With r2SCAN molecular dynamics, we obtain for the recoil ejection of F from the surface of fluorinated bixbyite In2O3(111), with 10.1 F per nm² (T = 0 K, cell area A = 1.78 nm², E$_{recoil}$ = 4.362 eV, outward and ⊥ surface, outermost F bound to 1 surface In, single trajectory) a peak restoring force on F of 2.78 eV/Å, an upward displacement of the F atom at maximum force of 0.53 Å, an ejection angle from the surface normal as the F clears the surface of 16 deg, a tangential kinetic energy of the fluorine atom as it breaks free of the surface of 0.07 eV, a total kinetic energy of the slab atoms at the moment the F comes clear of 0.21 eV and a maximum atomic displacement in the slab as the F atom clears the surface of 0.27 Å.

Calculations on the recoil ejection of F from the surface of clean Mo(110) surface after addition of 7.2 F/nm² (5.733 eV primary knock-on atom F in the topmost position, 3 F–Mo bonds to the slab, directed along the normal toward vacuum, 0.84 nm² cell, 0 K, one simulation) with r2SCAN molecular dynamics (remark: may be off, as the trajectory didn't conserve energy well; the fragment may still share charge with the slab where its flight was stopped) yield a peak restoring force on F of 2.66 eV/Å, an upward displacement of the F atom at maximum force of 0.80 Å, an ejection angle from the surface normal as the F clears the surface of 5 deg, a tangential kinetic energy of the fluorine atom as it breaks free of the surface of 0.01 eV, a total kinetic energy of the slab atoms at the moment the F comes clear of 0.11 eV and a maximum atomic displacement in the slab as the F atom clears the surface of 0.09 Å.

Calculations on the recoil ejection of F from the surface of (100) germanium substrate, originally bare with buckled dimers in a p(2×2) pattern, that has taken up 4.7 × 10¹⁴ F atoms cm⁻² (T = 0 K, cell area A = 1.28 nm², E$_{recoil}$ = 5.18 eV, outward and ⊥ surface, outermost F bound to 1 surface Ge, single trajectory) with r2SCAN molecular dynamics yield a peak restoring force on F of 3.43 eV/Å, an upward displacement of the F atom at maximum force of 0.53 Å, an ejection angle from the surface normal as the F clears the surface of 20 deg, a tangential kinetic energy of the fluorine atom as it breaks free of the surface of 0.07 eV, a total kinetic energy of the slab atoms at the moment the F comes clear of 0.17 eV and a maximum atomic displacement in the slab as the F atom clears the surface of 0.42 Å.